First-principles data

- solid W(C10H16Si)(CO)3 (C10H16Si has SMILES Cc1ccc([Si](C)(C)C)cc1), molecular crystal, space group P21/c, 4 formula units per primitive cell, hypothetical packing copied from the Cr analogue: rev-vdW-DF2 (remark: this method missed its lab check on differences between like compounds; this functional's sublimation energies depend on the pseudopotentials) energy of sublimation in the static-lattice approximation 126.1 kJ/mol, sublimation enthalpy at 298 K, estimated as the static lattice energy magnitude minus 2RT 121.1 kJ/mol, ΔE (crystal → unrelaxed gas-phase molecules) 130.2 kJ/mol, negative of the intramolecular strain energy in the crystal -4.1 kJ/mol
- gaseous Hf(OSi(CH3)(OSiH3)2)(MeCp)2(CH3): ωB97X-D3(BJ) net dipole moment 2.45 D
- Mo (Im-3m), W on Mo's site at the 1/2⟨111⟩ edge dislocation, Burgers vector 1/2⟨111⟩, line along ⟨112⟩, glide plane (110), one defect per 7.7 Å of line: RPBE on PBEsol geometries (remark: the same calculation in r2SCAN missed its lab check in other metals; only the best place tried, as it's hardly bound or is repelled) defect–dislocation binding energy, positive for attraction 0.00 eV
- interstitial C atom at the Σ5 (310)[001] symmetric tilt boundary of L1₂ Al3Sc, one solute atom per 1.06 nm²: DFT-r2SCAN (remark: not checked against measurements) lowest segregation energy relative to an interstitial site in bulk Al3Sc (negative = favored) -0.86 eV
- amorphous mixed oxide of indium, gallium and zinc in the atomic proportions 1:3:2, H atom (neighbours Zn at 1.60 Å (which has 4 O); nearest O at 2.52 and 2.56 Å) with the most spin in its sphere at interstitial H (charge 0; as H on metal; nearest metals Zn at 1.6 Å, Ga at 2.5 Å, Zn at 2.8 Å, Ga at 3.0 Å and In at 3.2 Å): HSE06 on r2SCAN geometries (remark: a learned potential made the glass; the structure isn't a minimum in HSE06; this form is never the stable one in HSE06) isotropic hyperfine constant A_iso of ¹H 918 MHz, ¹H hyperfine coupling tensor principal component (smallest in magnitude) 917 MHz, intermediate-magnitude principal value of the ¹H hyperfine tensor 918 MHz, largest-magnitude principal value of the ¹H hyperfine tensor 920 MHz
- amorphous In-Ga-Zn oxide (In:Ga:Zn = 1:1:4), Zn atom (bonded to 4 O; 2.03 Å from the defect) at an O vacancy (charge +2; the missing O was bonded to 2 In, 1 Ga and 1 Zn; nearest metals In at 1.9 Å, Zn at 2.0 Å, Ga at 2.4 Å, In at 2.6 Å and Zn at 3.2 Å): HSE06 on r2SCAN geometries (remark: such values missed their lab check; a learned potential made the glass) electric quadrupole interaction constant C_Q(⁶⁷Zn) 37.2 MHz
- HfO2 (Pca21), vacancy of O, charge -1, spin 1/2, on the O site with 4 Hf at a mean 2.18 Å, about C1 symmetry, nucleus: Hf with 7 O at 2.03 to 2.26 Å, 5.86 Å from the atom with the most spin: r2SCAN on HSE06 geometries (remark: hardly checked against measurements for such a metal; the electron may be partly the host's own; the orbital term is left out, and may be large; the isotropic part lacks core polarization) isotropic hyperfine coupling constant of ¹⁷⁷Hf 10.6 MHz, ¹⁷⁷Hf anisotropic hyperfine parameter b (A∥ = a + 2b) 0.37 MHz
- a-GaZnO (Ga:Zn = 5:1), O atom (bonded to 2 Ga and 1 Zn; 3.76 Å from the defect) at an O vacancy (charge +2; the missing O was bonded to 2 Ga and 2 Zn; nearest metals Ga at 2.2 Å, Ga at 2.4 Å, Zn at 2.5 Å, Zn at 2.7 Å and Ga at 3.0 Å): HSE06 on r2SCAN geometries (remark: such values missed their lab check; a learned potential made the glass; includes a lasting rearrangement of the glass) ¹⁷O NMR quadrupolar coupling parameter C_Q 5.47 MHz